Calculated properties

## C₂H₄ adsorbate on a bare β-Ga₂O₃(010) slab, adsorbed without dissociation, 0.73/nm²
RPBE-D3//r2SCAN+rVV10 results
remark: the surface is metastable, as it has a lower form; a bond of the surface opens
E_ads (negative for stable adsorption): -1.84 eV

## MoO₂Cl₂ adsorbed on Si-terminated Mo₃Si(110) precovered with 5.9 I per nm², periodic surface cell of 1.35 square nanometres
rev-vdW-DF2 results
remark: this method missed its lab check on clean surfaces
adsorption energy (negative values indicate binding): -0.66 eV